First-principles data

Nb<sub>4</sub>SiSn<sub>2</sub>Ti (I4/mcm, No. 140) by DFT-r2SCAN => atomic volume 17.9 A^3/atom
FSY (P2<sub>1</sub>3, No. 198) by r2SCAN+D4 => mass density 4.14 g/cm³, energy above the convex hull of competing phases 41 meV per atom; vs experiment: FSY (hexagonal β, P63/mmc): density = 3.97 g/cm³ (X-ray density)
ZnTe:Li (10% CdTe, [Li] = 10^19.3 cm⁻³, growth temperature 1000 °C, anion share 0.9) by VASP (PBEsol) => acceptor ionisation energy 0.0452 eV, supersaturation of the dopant -0.555 eV
Cu<sub>3</sub>Pt/Ru(0001) under −0.2% strain at 190 °C by VASP (RPBE) => minimum site-exchange energy with the second layer 1.17 eV, M–CO stretching frequency of atop CO 477 1/cm, atop CO C-O stretch 2053 1/cm
barium zinc uranium oxide Ba2ZnUO6 (Fm-3m, #225) by r2SCAN+rVV10 => formation energy per atom -3.08 eV/atom
Nb-doped WSe<sub>2</sub> (10^20.3 cm⁻³) grown at 1100 °C with an anion share of 0.65 by our DFT code (r2SCAN) (remark: in holes, at the solubility limit) => log10 doping limit (cm⁻³) 21.08
strained Al<sub>16</sub>Ga<sub>30</sub>B<sub>2</sub>N<sub>48</sub>:C with ε = −1.05% by our DFT code (r2SCAN, Freysoldt) => (+/−) transition level depth 0.0139 eV, effective Hubbard U of the defect 0.0582 eV
Al<sub>2</sub>Ge<sub>2</sub>Ra (10-11) surface (P-3m1, No. 164) by DFT-r2SCAN => workfunction 3.05 eV